[r2SCAN] As2Ga4NSb (I-42m): ΔEf = -0.30 eV per atom
[HSE06] K2Te (Fm-3m), +4.5% uniaxial strain along [001], other dimensions held: theoretical minimum direct band gap = 2.811 eV, strain energy = 6.522 meV atom⁻¹, uniaxial stress σ (positive in tension) = 1.020 GPa
[PET-OMAD-S (machine-learned potential)] C6Mo3TiV2 (P3m1): bulk modulus B0 = 301 GPa
[HSE06] ordered Hf0.75Ti0.25N (Pmmm): atomic volume = 11.1 Å3/atom